Formula & Symmetry & Functional & Energy of mixing from FeSi2 and FeSn2 in the P4/mmm structure [meV/atom] & Poisson's ratio (Hill average) & Longitudinal speed of sound in a polycrystal [km/s] & Transverse speed of sound in a polycrystal [km/s] & Elastic Debye temperature [K] \\
\hline
FeSnSi & I4/mmm, #139 & PBEsol & 55.58 & 0.236 & 5.834 & 3.430 & 456.9 \\